With GW (G0W0 from r²SCAN), we obtain for orthorhombic CaHfO3 (start: r²SCAN) a computed band gap of 6.92 eV.
Calculations on Sr8Bi3AsTe2 in C2, No. 5 with r²SCAN+rVV10 yield a formation energy of -1.44 eV per atom.
Calculations on MgMnCr5Te8 in C2/m, No. 12 with DFT-r2SCAN yield a bulk modulus of 56 GPa.
Calculations on the (0001) surface of Ni3Sn in P63/mmc (slab: large) with the study of adsorption in BEEF-vdW (on RPBE's structures) yield a spread of the adsorption energy of H over BEEF-vdW's ensemble of 0.09 eV, a spread of the adsorption energy of S over BEEF-vdW's ensemble of 0.18 eV and a spread of the adsorption energy of H less that of S over BEEF-vdW's ensemble of 0.12 eV.